Simulation summary

Crystal  Symmetry  System  Method  Remark  Result
InGaZnO4:Si (R3m, 11.1% substitution on the Ga site, [Si] = 1.4×10²¹ cm⁻³)  -  crystalline, Ga and Zn in distinct layers, ordered neutral dopants, lattice constants fixed at pristine r2SCAN values, SOC neglected  TASK on r2SCAN geometries  not checked against measurements  EF − EC 1.244 eV
C54-TiSi2(111), Si-terminated: cyclo[CH(SiH2)CHCHCHCH]* → cyclo[CH(SiH)CHCHCHCH]* + H*  -  -  r2SCAN+rVV10//rev-vdW-DF2  the same calculation in rev-vdW-DF2 missed its lab check  activation barrier relative to the adsorbed reactant 0.36 eV
freestanding 2H-WS2 (monolayer, 2% biaxial tensile strain) with one adsorbed O atom  -  -  HSE06  -  stable defect charge q (EF = midgap) 0.00 e; lone stable charge state 0.00 e
bare (101) surface of anatase TiO2  -  ordered monolayer of the carboxylic acid C5H10O2 (R-COOH → RCOO* + H*, R = butyl, H* on a surface anion)  BEEF-vdW on rev-vdW-DF2 geometries  not checked against measurements; a small difference, which magnifies errors  incremental reaction energy per added molecule (2.58 → 3.45 nm⁻², negative if exothermic) -1.0 eV
the gas-phase dissociative ionization e⁻ + AlH(OMe)2 → Al(OMe)2⁺ + H + 2 e⁻  -  -  B2GP-PLYP-D3(BJ)//ωB97X-D3(BJ)  not checked against measurements  thermochemical threshold at 0 K 10.34 eV
monoclinic Al3N4Y  Cm  Y-site Cu (Cu_Y), ordered alloy  DD-RSH-CAM  -  d_min(Cu–N), q = +4 1.86 Å; Cu displacement from the ideal lattice site, charge state +4 1.08 Å; d_min(Cu–N), q = +2 1.88 Å; Cu displacement from the ideal lattice site, charge state +2 0.58 Å; d_min(Cu–N), q = 0 1.98 Å; Cu displacement from the ideal lattice site, charge state 0 0.18 Å
orthorhombic B4LuRu  Pbam  r2SCAN cell and atomic positions, with b > a > c  r2SCAN+SOC + Boltzmann transport with a constant mean free path  not checked against measurements  [ρ(B) − ρ(0)]/ρ(0) (orbital, B ⊥ J, mean of three axes, Bλ = 100 T nm) 1.9 %; [ρ(B) − ρ(0)]/ρ(0) (orbital, B ⊥ J, mean of three axes, Bλ = 1000 T nm) 47 %; relative resistivity change from orbital motion in a longitudinal magnetic field, averaged over three axes at Bℓ = 100 T nm 0.26 %; relative resistivity change from orbital motion in a longitudinal magnetic field, averaged over three axes at Bℓ = 1000 T nm 5.2 %
fluorinated w-ZnO(10-10) (11.9 F/nm²)  -  reaction Zn(NH2)* + F* + NH3(g) → Zn(NH2)2* + HF(g) at a top Zn atom (originally bonded to 4 F and 1 O), 1.34 nm² surface cell  RPBE//r2SCAN+rVV10  not checked against measurements; the surface is metastable, as it has a lower form  reaction energy of ligand uptake 0.37 eV